Calculated properties

[hybrid DFT (HSE06)] α-Al₂O₃ (space group No. 167), interstitial tantalum (Taᵢ), charge +2, spin 1/2, about Ci symmetry, nucleus: Ta with 6 O at 2.08 to 2.11 Å and 2 Al at 2.33 Å, part of the defect and with the most spin (remark: transition-metal guests' couplings missed their lab check; this charge is never the stable one; much of the isotropic part may be the PAW potential's error; the PAW potential made test molecules' isotropic parts too large; the orbital term is left out, and may be large; the isotropic part lacks core polarization; in a test radical the isotropic part was over 25% off the all-electron value): principal ¹⁸¹Ta hyperfine value (smallest in size) = -443 MHz, principal ¹⁸¹Ta hyperfine value (middle in size) = -479 MHz, principal ¹⁸¹Ta hyperfine value (largest in size) = -650 MHz